{"formula": "V_O + N near the interface of a-HfO2 on a-InGaZn4O7", "case": "0.9 Å into the a-InGaZn4O7 from interface 2", "xc": "HISS", "remark": "one site in one model; the defect moves or rebonds away from this site; includes a wider rearrangement of the stack; the same calculation in HSE06 missed its lab check", "(+5/+4) charge transition level above the VBM of amorphous InGaZn4O7 [eV]": 1.53}